## SnO in P63mc
r²SCAN results
mass density: 5.15 g/cm³
formation energy ΔEcp relative to the most competing phases: 427 meV/atom
energy of cohesion: 4.03 eV atom⁻¹
experimental value: SnO (tP4, P4/nmm): density 6.45 g/cm³; SnO (tetragonal, P4/nmm): cohesive energy 4.3188 eV per atom (0 K)

## ZnScGaTiO6 in #10
r²SCAN results
mass density: 4.71 g/cm³
energy of cohesion: 5.81 eV atom⁻¹

## silver lead selenide (Ag2PbSe3) in #9
r²SCAN results
mass density: 6.34 g/cm³
formation energy ΔEcp relative to the most competing phases: 111 meV/atom
energy of cohesion: 2.88 eV atom⁻¹

## lithium copper oxide (LiCuO2) in #14
r2SCAN+U+rVV10 results
mass density: 4.85 g/cm³
formation energy ΔEcp relative to the most competing phases: -40 meV/atom

## K2SO4 in #62
GGA-PBEsol results
mass density: 2.69 g/cm³
formation energy ΔEcp relative to the most competing phases: -177 meV/atom
experimental value: density 2.662 g/cm³ (arcanite, orthorhombic)

## YbHf6O10N2 in P1
r²SCAN results
mass density: 10.26 g/cm³
formation energy ΔEcp relative to the most competing phases: 38 meV/atom
energy of cohesion: 7.49 eV atom⁻¹

## thorium cobalt carbide (ThCoC) in #131
r²SCAN results
mass density: 10.10 g/cm³
formation energy ΔEcp relative to the most competing phases: 2 meV/atom
energy of cohesion: 6.40 eV atom⁻¹
DOS at the Fermi level: 0.43 per eV per atom

## Rb3Na(TeO3)2 in P-3
r2SCAN+rVV10 results
mass density: 4.49 g/cm³
formation energy ΔEcp relative to the most competing phases: 29 meV/atom
energy of cohesion: 3.76 eV atom⁻¹

## zirconium germanide (ZrGe2) in #180
HSE results
mass density: 7.30 g/cm³
formation energy ΔEcp relative to the most competing phases: 104 meV/atom

## K3CaY3Sc6Ni6Bi8Se3 in #156
r2SCAN+rVV10 results
mass density: 6.40 g/cm³
formation energy ΔEcp relative to the most competing phases: 131 meV/atom
energy of cohesion: 4.28 eV atom⁻¹
DOS at the Fermi level: 0.39 per eV per atom

## SrB4O7 in #5
r²SCAN results
mass density: 3.98 g/cm³
formation energy ΔEcp relative to the most competing phases: 9 meV/atom
energy of cohesion: 6.68 eV atom⁻¹
experimental value: SrB4O7 (orthorhombic, Pmn21): density 4.01 g/cm³ (single crystal)

## strontium tin arsenide (Sr7Sn10As12) in #10
GGA-PBEsol results
mass density: 5.60 g/cm³
formation energy ΔEcp relative to the most competing phases: 6 meV/atom
DOS at the Fermi level: 0.07 per eV per atom